First-principles data

Task: estimate the PBEsol result for L10 IrMn (P4/mmm) (+5.4% shear deformation between [110] and [001]).
Answer: electronic DOS in a window of about ±0.4 eV centered on the Fermi energy 0.986 states/eV per atom, highest Γ-point phonon frequency of the simulation cell 301.1 cm-1, largest local magnetic moment (spin contribution) 2.015 μ_B, strain energy E_s 27.55 meV/atom and shear stress τ 12.86 GPa